First-principles data

Calculations on a Ga atom (bonded to 4 O; 3.61 Å from the defect) at an O vacancy (charge 0; the missing O was bonded to 1 Ga and 2 Zn; nearest metals Ga at 1.5 Å, Zn at 1.6 Å, Zn at 2.5 Å, Ga at 3.2 Å and Ga at 3.5 Å) in amorphous Ga-Zn-O with Ga:Zn = 5:1 with r²SCAN (remark: not checked against measurements; a learned potential made the glass; with the core hole its sign may differ) yield an initial-state gallium 1s core-electron binding energy minus its mean value in the film without defects of -0.17 eV and a Ga 1s BE shift (initial state only, same atom, defective minus pristine) of 0.10 eV.
Calculations on a Ga atom (bonded to 4 O; 3.22 Å from the defect) at an O vacancy holding two H (charge 0; as two H on metals; the missing O was bonded to 3 Ga; nearest metals Ga at 1.9 Å, Ga at 2.3 Å, Ga at 2.4 Å, Ga at 2.9 Å and Ga at 3.0 Å) in amorphous In-Ga-O with In:Ga = 1:2 with r²SCAN (remark: not checked against measurements; a learned potential made the glass; with the core hole its sign may differ) yield an initial-state gallium 1s core-electron binding energy minus its mean value in the film without defects of -0.26 eV and a Ga 1s BE shift (initial state only, same atom, defective minus pristine) of 0.09 eV.
With r²SCAN, we obtain for a Ga atom (bonded to 5 O; 3.89 Å from the defect) at an O vacancy holding two H (charge 0; as two H on metals; the missing O was bonded to 1 In, 1 Ga and 2 Zn; nearest metals Zn at 1.9 Å, Zn at 2.0 Å, In at 2.2 Å, Ga at 2.3 Å and Ga at 3.6 Å) in In-Ga-Zn oxide (amorphous, 1:4:1 metal atomic ratio) (remark: not checked against measurements; a learned potential made the glass; includes a lasting rearrangement of the glass; with the core hole its sign may differ) an initial-state gallium 1s core-electron binding energy minus its mean value in the film without defects of 0.36 eV and a Ga 1s BE shift (initial state only, same atom, defective minus pristine) of 0.23 eV.
Calculations on a Ga atom (bonded to 5 O; 3.45 Å from the defect) at an O vacancy (charge +2; the missing O was bonded to 3 Ga; nearest metals Ga at 2.1 Å, Ga at 2.5 Å, Ga at 2.8 Å, Ga at 3.1 Å and Ga at 3.2 Å) in amorphous In-Ga-O with In:Ga = 1:5 with r²SCAN (remark: not checked against measurements; a learned potential made the glass; without the cell's charged background, about 0.2 eV higher per unit of positive charge; with the core hole its sign may differ) yield an initial-state gallium 1s core-electron binding energy minus its mean value in the film without defects of 0.21 eV and a Ga 1s BE shift (initial state only, same atom, defective minus pristine) of 0.07 eV.